Simulation summary

formula	symmetry	case	theory	remark	result
beta-Ga<sub>2</sub>O<sub>3</sub>	C2/m, No. 12	Na<sub>Ga</sub> center, 6-coordinate Ga site, mean Ga–O bond length 2.00 Å, spin-only moments 1 μB (charge +1) and 0 μB (charge 0)	DD-r2SCAN	-	mass-weighted atomic displacement between the relaxed +1 and 0 charge states 2.88 amu^½ Å; largest single-atom relaxation between charge states +1 and 0 0.21 angstrom
monoclinic HfO2	P21/c	Mg on Hf's site next to interstitial Cu, charge 0, spin 1/2, about C1 symmetry, nucleus: Cu with 4 O at 1.90 to 1.95 Å, 1 Mg at 2.46 Å and 1 Hf at 2.65 Å, part of the defect and with the most spin	PBEsol on HSE06 geometries	transition-metal guests' couplings missed their lab check; much of the isotropic part may be the PAW potential's error; the orbital term is left out, and may be large	isotropic hyperfine coupling constant a<sub>iso</sub> for ⁶³Cu -227 MHz
N-decorated O vacancy near the interface of amorphous ZrO<sub>2</sub> on amorphous SiO<sub>2</sub>	-	depth in a-ZrO<sub>2</sub> = 0.3 Å, relative to interface 1	HSE06	one site in one model; a lower structure may be missing; the defect moves or rebonds away from this site; includes a wider rearrangement of the stack; not checked against measurements	energy gain on capture of a free N atom (positive if bound) without change of the charge state +2 1.30 eV
the gas-phase protolysis MoO(OH)Cl3 + H2O → MoO(OH)2Cl2 + HCl	-	-	PW6B95-D3(BJ)//ωB97X-D3(BJ)	the same calculation in ωB97M-V missed its lab check on transition metals' reaction enthalpies	enthalpy change from reactants to products at 298 K -1.3 kJ mol⁻¹
amorphous In-Ga-Zn-O (In:Ga:Zn = 2:1:3)	-	O atom (bonded to 1 In, 1 Ga and 2 Zn; 3.84 Å from the defect) at interstitial H (charge +1; as a hydroxyl; nearest metals In at 2.5 Å, In at 2.7 Å, In at 2.8 Å, Zn at 2.9 Å and Zn at 3.1 Å)	HSE06 on r2SCAN geometries	such values missed their lab check; a learned potential made the glass; the sign means little, as η is near 1	C_Q (e²qQ/h) of ¹⁷O -2.82 MHz
amorphous In-Ga-Zn-O (In:Ga:Zn = 3:1:1)	-	Ga atom (bonded to 5 O; 3.40 Å from the defect) at interstitial H (charge +1; as a hydroxyl; nearest metals Zn at 2.2 Å, In at 2.4 Å, In at 2.6 Å, Ga at 2.6 Å and In at 2.9 Å)	r²SCAN	not checked against measurements; a learned potential made the glass; without the cell's charged background, about 0.2 eV higher per unit of positive charge; with the core hole its sign may differ	initial-state chemical shift of the Ga 1s binding energy from its mean in the defect-free film 0.18 eV; Ga 1s binding energy shift without final-state effects, relative to the same atom in the absence of the defect 0.09 eV
HfZrO4	Pc	Sc on Hf's site next to Si on Hf's site, polar orthorhombic phase, Hf and Zr in alternate (001) planes, charge 0, spin 1/2, about C1 symmetry, nucleus: Sc with 7 O at 2.04 to 2.80 Å, part of the defect, 2.8 Å from the atom with the most spin	HSE06	transition-metal guests' couplings missed their lab check; a lower, rearranged state exists	Fermi contact hyperfine coupling of ⁴⁵Sc -2.99 MHz; anisotropic hyperfine constant b of ⁴⁵Sc (A∥ = a + 2b) 0.70 MHz
Zn at the (21-31) twin boundary in hcp Ru	-	substituting for Ru, 1.07 solute atoms per nm²	PBEsol + Landauer transport	the same calculation in r2SCAN missed its lab check on pure metals' clean boundaries; may not be converged	change in specific resistance relative to the clean grain boundary 0.049 fΩ m²; areal resistance 0.816 fΩ m²; mean reflection coefficient for electrons 55.2 %; specific Landauer conductance (per unit area) 0.6766 ×10¹⁵ S/m²
Nb_W+F_Se complex, two substituents on neighbouring sites, in isolated free-standing monolayer 2H-WSe<sub>2</sub>	-	-	HSE06	-	lowest-energy charge state for a mid-gap Fermi level 0.00 e; highest stable charge state 0.00 e; most negative thermodynamically stable charge -1 e
PdSi	Pnma, No. 62	freestanding nanowire (growth direction [010], diameter 0.47 nm), 4 atoms/cell, cell formula Pd<sub>2</sub>Si<sub>2</sub>	RPBE on rescaled r2SCAN geometries	this method missed its lab check on elements' work functions; counted from a Fermi level inside its gap	electron work function 4.46 eV
protolytic ligand exchange V(N(CH<sub>3</sub>)<sub>2</sub>)4 + N<sub>2</sub>H<sub>4</sub> → V(N(CH<sub>3</sub>)<sub>2</sub>)3(NH<sub>2</sub>NH) + HN(CH<sub>3</sub>)<sub>2</sub> in the gas phase	-	-	transition-state theory with Eckart tunneling on r2SCAN-D4//ωB97X-D3(BJ)	the same calculation in ωB97M-V missed its lab check on rates; part of the path wasn't followed, so the barrier may be higher	log₁₀ of the rate coefficient in cm³ molecule⁻¹ s⁻¹ at 100 °C in the high-pressure limit -22.2; log₁₀ of the rate coefficient in cm³ molecule⁻¹ s⁻¹ at 200 °C in the high-pressure limit -20.6; log₁₀ of the rate coefficient in cm³ molecule⁻¹ s⁻¹ at 300 °C in the high-pressure limit -19.5; log₁₀ of the rate coefficient in cm³ molecule⁻¹ s⁻¹ at 400 °C in the high-pressure limit -18.7
added fluorine atom in amorphous Hf<sub>41</sub>Si<sub>11</sub>N<sub>48</sub>	-	one supercell, lowest-energy site, Hf at 2.07 and 2.18 Å and N at 2.77 Å, without ZPE	PBEsol on rescaled r2SCAN geometries	not checked against measurements; a most stable site has a host atom moved to another place, and a lower one may have been missed; a learned potential made the glass	lowest site solution energy per atom referenced to gaseous F<sub>2</sub> -4.88 eV
pristine β-Si<sub>3</sub>N<sub>4</sub>(10-10)	-	B atom (in BCl2; bonded to 2 Cl, and to N of the surface) of reacted BCl3 (split into BCl2 (on N) and Cl (on Si)), adsorbate coverage of 0.76 per nm²	r2SCAN ΔSCF on r2SCAN+rVV10 geometries	not checked against measurements; other products may be lower; less sure, as electrons probably drifted into a level that the hole pulls down	XPS chemical shift of B 1s vs. B bonded to 3 Cl in BCl<sub>3</sub>(g) -2.27 eV; screening contribution to the B 1s binding energy shift with respect to B bound to 3 Cl atoms in gaseous BCl<sub>3</sub> -1.71 eV
α-Al2O3	R-3c	Ge on Al's site next to Hf on Al's site, charge +1, spin 1/2, about C3 symmetry, nucleus: Ge with 3 O at 1.83 Å, part of the defect and with the most spin	DD-PBE0 on HSE06 geometries	this charge is never the stable one; the isotropic part lacks core polarization	a<sub>iso</sub>(⁷³Ge) -1111 MHz; anisotropic ⁷³Ge hyperfine coupling constant b (A∥ = a + 2b) -13.8 MHz
α-cristobalite SiO<sub>2</sub>(101) surface with 4.9 single silanol groups per nm²	-	band of the antisymmetric Ir-C stretch of CH bonded to two C and Ir (mixed with the skeletal bend at CH bonded to two C and Ir; rock of CH2 bonded to two C; the higher in wavenumber of 2 such; 2 modes per cell) at the reacting site after the step O-H* + Ir(EtCp)(cod) → O-Ir(cod)* + EtCpH (cod = 1,5-cyclooctadiene), lateral cell size 1.6 nm²	PBEsol	not checked against measurements; another conformer than in r2SCAN+rVV10; the product may have lower forms; rough, from few k-points	in-plane infrared intensity I<sub>x</sub> + I<sub>y</sub> per cell 11 km/mol
AbA-BcB-stacked parallel H-WTe<sub>2</sub> bilayer	-	atomic planes listed from the bottom, A/B/C for anions and a/b/c for cations	HSE06 on r2SCAN+rVV10 geometries	not checked against measurements	K-point splitting of the top two valence bands 60 meV; average electrostatic potential at the top-layer atoms relative to the bottom-layer atoms -47.3 mV